First-principles data

Compound, Symmetry, Theory, Largest Pockels coefficient [pm/V], Largest n3r [pm/V], Largest n3r over the permittivity along the field [pm/V]
Ga2O5Zn2, R3m, r2SCAN, 0.17, 1.36, 0.10
Ag3AsS4, Pmn21, r2SCAN, 6.48, 136, 13.2
Mg3HgS4, Pmn21, r2SCAN, 2.29, 22.3, 2.56
S3SeZn4, R3m, r2SCAN, 2.25, 30.2, 3.45
BiClTe, P63mc, r2SCAN and r2SCAN+rVV10, 6.20, 122, 6.81
AlCu2InSSe3, P1, r2SCAN, 3.70, 85.4, 8.01
CuCNH2S2, P212121, r2SCAN, 1.26, 13.0, 1.76
BaO3PdSr, Imm2, r2SCAN, 5.87, 94.2, 7.00